Simulation summary

With HLE16, we obtain for rhombohedral Cd<sub>5</sub>Hg<sub>2</sub>Te<sub>7</sub> [R3m, no. 160] a calculated band gap E<sub>g</sub> of 0.75 eV.

Calculations on hexagonal LiBiO<sub>2</sub> [P6<sub>3</sub>/mmc, no. 194] with TASK yield a calculated band gap E<sub>g</sub> of 1.79 eV.